crystal  space group  system  theory  remark  anisotropic component (A∥ − A_iso)/2 of the ⁹¹Zr hyperfine tensor [MHz]
monoclinic zirconium oxide  P21/c  Al–Si defect pair (Al_Zr–Si_Zr), charge 0, spin 1/2, about C1 symmetry, nucleus: Zr with 7 O at 2.07 to 2.22 Å, 2.22 Å from the atom with the most spin  DFT-HSE06  a lower, rearranged state exists; the isotropic part lacks core polarization  0.71
HZO  Pc  Mg–Ta defect pair (Mg_Hf–Ta_Hf), polar orthorhombic phase, Hf and Zr in alternate (001) planes, charge 0, spin 1/2, about C1 symmetry, nucleus: Zr with 7 O at 2.02 to 2.28 Å, 2.28 Å from the atom with the most spin  DFT-HSE06  the isotropic part lacks core polarization  -0.23
ZrSiO4  I41/amd  Y on Zr's site next to a vacancy of O, charge 0, spin 1/2, about Cs symmetry, nucleus: Zr with 7 O at 2.08 to 2.25 Å, 3.14 Å from the atom with the most spin  DFT-HSE06  this charge is never the stable one; the isotropic part lacks core polarization  -2.72